Simulation summary

Calculations on non-crystalline La$_{0.32}$Lu$_{0.3}$Al$_{0.2}$Hf$_{0.18}$O$_{1.59}$ with r2SCAN with HSE06's shift (remark: a learned potential made the glass) yield a computed Tauc gap of 5.419 eV and a refractive index n at λ = 633 nm of 1.982.

Calculations on non-crystalline Te$_{0.6}$As$_{0.35}$Se$_{0.05}$ with r2SCAN with HSE06's shift (remark: a learned potential made the glass; this method failed a lab check: Tauc gap, between like materials) yield a computed Tauc gap of 0.690 eV.

Calculations on non-crystalline Al$_{0.64}$B$_{0.3}$Ge$_{0.06}$O$_{1.53}$ with r2SCAN with HSE06's shift (remark: a learned potential made the glass) yield a computed Tauc gap of 5.407 eV and a refractive index n at λ = 633 nm of 1.625.

Calculations on amorphous Ge39Ga30Se31 with r2SCAN with HSE06's shift (remark: a learned potential made the glass; this method failed a lab check: Tauc gap, between like materials) yield a computed Tauc gap of 0.899 eV.

Calculations on non-crystalline Si$_{0.56}$Al$_{0.3}$B$_{0.14}$O$_{1.78}$ with r2SCAN with HSE06's shift (remark: a learned potential made the glass) yield a computed Tauc gap of 6.815 eV and a refractive index n at λ = 633 nm of 1.522.

Calculations on amorphous Al54Lu46 oxynitride with 19% N with r2SCAN with HSE06's shift (remark: a learned potential made the glass) yield a computed Tauc gap of 4.445 eV and a refractive index n at λ = 633 nm of 1.927.

Calculations on non-crystalline Zr$_{0.79}$Sr$_{0.13}$Sc$_{0.08}$O$_x$ with r2SCAN with HSE06's shift (remark: a learned potential made the glass) yield a computed Tauc gap of 5.180 eV and a refractive index n at λ = 633 nm of 2.124.

Calculations on non-crystalline Si$_{0.56}$Sr$_{0.35}$P$_{0.09}$O$_{1.7}$ with r2SCAN with HSE06's shift (remark: a learned potential made the glass) yield a computed Tauc gap of 6.381 eV and a refractive index n at λ = 633 nm of 1.586.